Calculated properties

Compound  Space group  Functional  Result
InPtPdY  P63mc, no. 186  r²SCAN  nearest neighbours (Pt–In) 2.74 Å; nearest neighbours (Pd–In) 2.75 Å; nearest neighbours (Y–Pt) 3.00 Å
Ti4TaNb2  P-1  r²SCAN  nearest neighbours (Nb–Nb) 2.72 Å; nearest neighbours (Ti–Nb) 2.75 Å; nearest neighbours (Ti–Ti) 2.78 Å; nearest neighbours (Ta–Nb) 2.79 Å